DFT results

## Ca/Sn co-substituted AlN in the layered hexagonal phase, kept flat, with cation-site fractions of 25% and 25%, respectively, fully relaxed Al24Ca12Sn12N48 supercell, one special quasi-random structure
r²SCAN+rVV10 results
remark: not checked against measurements
unit-cell dimension a: 3.566 angstrom
unit-cell dimension along the c axis: 4.525 angstrom

## hydroxylated α-Al2O3 (0001) with terminal and bridging OH densities of 5.1 and 5.1 nm⁻² respectively, reaction O-H* + GaMe3 → O-GaMe2* + CH4 (first ligand exchange), lateral cell size 1.37 nm²
transition-state theory on rev-vdW-DF2//r²SCAN+rVV10 results
remark: r2SCAN+rVV10 missed its lab check on barriers
log10 of the gas-surface reaction rate per available site (s⁻¹) at a reactant partial pressure of 1 Torr and 100 °C: 0.6
log10 of the gas-surface reaction rate per available site (s⁻¹) at a reactant partial pressure of 1 Torr and 200 °C: 0.3
log10 of the gas-surface reaction rate per available site (s⁻¹) at a reactant partial pressure of 1 Torr and 300 °C: 0.1
log10 of the gas-surface reaction rate per available site (s⁻¹) at a reactant partial pressure of 1 Torr and 400 °C: 0.0
log10 of the first-order rate constant in s⁻¹ for barrier crossing from the adsorbed state at 100 °C: 4.6
log10 of the first-order rate constant in s⁻¹ for barrier crossing from the adsorbed state at 200 °C: 6.2

## gas-phase ion-pair dissociation e⁻ + TaF4(NiPr2) → TaF3(NiPr2)⁺ (rearranged) + F⁻ + e⁻
PBE0-D3(BJ)//ωB97X-D3(BJ) results
remark: not checked against measurements
reaction threshold energy from thermochemistry at 0 K: 8.70 eV

## bare Cu(111), C atom (in C2H6N; bonded to 3 H and N; one of 2 alike) of the adsorbed product of the step Ta(NMe2)5 → Ta(NMe2)4* + NMe2*, coverage 1.14 per nm²
r²SCAN on r²SCAN+rVV10 geometries results
remark: the product may have lower forms; the hole is probably overscreened in this small cell
net Bader charge of the core-ionized carbon atom, core-hole charge included: -0.78 e
increase in the adsorbate's Bader electron population with the core hole (an overestimate of the charge transfer): 0.58

## amorphous InGaZnO_x (In/Ga/Zn molar ratio 3/2/1), O atom (bonded to 2 In and 1 Ga; 2.73 Å from the defect) at an O vacancy (charge +2; the missing O was bonded to 4 In; nearest metals In at 2.3 Å, In at 2.4 Å, In at 2.6 Å, In at 2.7 Å and Ga at 3.3 Å)
LAK on r²SCAN geometries results
remark: such values missed their lab check; a learned potential made the glass; the structure isn't a minimum in HSE06
C_Q(¹⁷O): 4.70 MHz

## reactant complex of the gas-phase ligand exchange Ni(tmeda)Cl2 + Al(C2H5)3 → Ni(tmeda)(C2H5)Cl + Al(C2H5)2Cl, triplet; tmeda: tetramethylethylenediamine
ωB97X-D3(BJ) results
Al–Cl distance (bond formed in the reaction): 2.28 angstrom
Mayer bond order (MBO) of the Al–Cl bond created during the reaction: 0.61

## ordered Hf0.5Zr0.5O2 [Pc, No. 7], tungsten at the hafnium position complexed with an oxygen self-interstitial (W_Hf–O_i), polar orthorhombic phase, Hf and Zr in alternate (001) planes, charge +1, spin 1/2, about C1 symmetry, nucleus: W with 7 O at 1.91 to 2.10 Å, part of the defect, 1.95 Å from the atom with the most spin
PBEsol on HSE06 geometries results
remark: transition-metal guests' couplings missed their lab check; this charge is never the stable one; the PAW potential made test molecules' isotropic parts too large; the isotropic part lacks core polarization
tungsten-183 isotropic HFCC: -26.8 MHz

## amorphous indium zinc oxide with an atomic In:Zn ratio of 1:2, O atom (neighbours Zn at 2.01 Å (which has 4 O), Zn at 2.01 Å (4 O), Zn at 2.04 Å (4 O), In at 2.21 Å (6 O)), pristine, quenched model 7
r²SCAN results
remark: not checked against measurements; a learned potential made the glass
O 1s binding energy shift without final-state effects, relative to the O average in the defect-free film: 0.26 eV

## amorphous In-Ga-Zn oxide (In:Ga:Zn = 10:1:1), In atom (bonded to 6 O; to 5 O without the defect; 3.04 Å from the defect) at an O vacancy with one H 3.1 Å away (charge -1; as H on metal; the missing O was bonded to 4 In; the metals nearest to the vacant site are In at 1.7 Å, In at 1.9 Å, In at 2.2 Å, In at 3.1 Å and In at 3.7 Å)
r²SCAN results
remark: not checked against measurements; a learned potential made the glass; it may ionize in a larger cell; metals trap two of the electrons, and in HSE06 such forms are almost never as stable as charge +1; without the cell's charged background, about 0.2 eV higher per unit of positive charge; with the core hole its sign may differ
In 1s binding energy shift without final-state effects, relative to the In average in the defect-free film: 0.19 eV
initial-state In 1s core-level binding energy shift relative to the same atom in the defect-free structure: -0.12 eV

## amorphous indium gallium oxide with an atomic In:Ga ratio of 1:2, Ga atom (bonded to 4 O; 2.87 Å from the defect) at interstitial H (charge -1; as a hydroxyl; nearest metals Ga at 2.4 Å, Ga at 2.6 Å, In at 2.7 Å, Ga at 2.9 Å and In at 2.9 Å)
r²SCAN results
remark: such values missed their lab check; a learned potential made the glass; metals trap two of the electrons, and in HSE06 such forms are almost never as stable as charge +1; includes a lasting rearrangement of the glass; the sign means little, as η is near 1
⁷¹Ga QCC (C_Q): -11.8 MHz
quadrupolar asymmetry parameter ηQ: 0.90

## reaction Rh(cod)(Cp)* → Rh(cyclo[CCHCHCHCH])(cod)* + H* on Rh(211) precovered with 7.9 O per nm², 1.78 nm² cell, cod: 1,5-cyclooctadiene
r²SCAN+rVV10//rev-vdW-DF2 results
remark: the same calculation in rev-vdW-DF2 missed its lab check on clean surfaces' barriers; the surface itself rearranges; the layer rearranges into a higher form than its reference, and a lower one may exist; the slab's lower magnetic state isn't used
apparent activation barrier, referenced to the gas-phase reactant: -0.63 eV
ΔΔE_TS (covered − clean, each vs. gas phase): 2.75 eV

## amorphous indium zinc oxide with an atomic In:Zn ratio of 2:1, O atom (neighbours Zn at 1.95 Å (which has 4 O), In at 2.10 Å (5 O), In at 2.16 Å (6 O), In at 2.28 Å (6 O)), pristine, quenched model 3, 1 eV broadening, energies calibrated against the measured ZnO peak
r²SCAN with a full core hole results
remark: such values missed their lab check; a learned potential made the glass
oxygen K-edge photoabsorption onset (defined by σ reaching 0.25 Mb): 531.74 eV
center of gravity of the O K-edge absorption from 528 to 548 eV: 538.36 eV
position of the 1st of 3 absorption peaks at the O K edge: 533.6 eV
energy of the 2nd of 3 peaks in the O K-edge XANES: 536.7 eV
O K-edge absorption peak energy (3rd of 3 peaks): 546.6 eV

## diamond-cubic Ge, substitutional palladium (PdGe), overall spin moment 1 μB when the defect charge is +1, 0 μB when it is 0
HSE06 + one-dimensional multiphonon theory results
remark: the spin is unsure; such values missed their lab check badly, and real capture can be far faster
hole capture cross-section σp at 300 K via direct multiphonon emission, defect charge q = 0 before capture: 2.1e-14 cm²
hole capture cross-section σp at 150 K via direct multiphonon emission, defect charge q = 0 before capture: 2.6e-14 cm²
hole capture cross-section σp at 450 K via direct multiphonon emission, defect charge q = 0 before capture: 1.7e-14 cm²
hole capture coefficient Cp at 300 K by direct multiphonon capture, initial charge state 0: 4e-07 cm³/s
Ea of the hole-capture cross-section σp(T) around 300 K (initial charge state q = 0): -0.01 eV

## amorphous SiO2 capped with amorphous HfO2, Hf atom (bonded to 6 O at 1.94 to 2.23 Å; 4.2 Å from the defect's centre; 1.1 Å into the amorphous HfO2 from the interface) at interstitial O (charge -2; 1.4 Å into the amorphous SiO2 from the interface) in a stack
HSE06 results
remark: one small model of the interface; includes a wider rearrangement of the stack; a lower structure may be missing
net charge on Hf from ground-state IAO population analysis: 1.58 e

## bare Al(111) surface, ordered monolayer of the sulfonic acid C8H18O3S (R-SO3H → RSO3* + ½ H2, R = octyl)
r²SCAN+rVV10 on rev-vdW-DF2 geometries results
remark: not checked against measurements; a thicker slab binds a little more weakly; a small difference, which magnifies errors
reaction energy per additional molecule as coverage goes from 3.63 to 4.15 nm⁻² (negative if favourable): -2.7 eV
reaction energy per additional molecule as coverage goes from 4.15 to 4.84 nm⁻² (negative if favourable): -2.1 eV

## 4H-SiC (P63mc) with O on 2.78% of the Si sites (1.3×10²¹ cm⁻³), periodic array of neutral dopants, site beside 4 C (hexagonal), at the undoped r2SCAN lattice, site symmetry m, no spin-orbit coupling
LAK on r²SCAN geometries results
remark: not checked against measurements; another form is close in energy, and other methods may prefer it
shift on doping of the fourth-lowest level into which the valence band edge splits (minority spin): 0.200 eV
spectral weight of the fourth-lowest level into which the valence band edge splits (minority spin): 34 %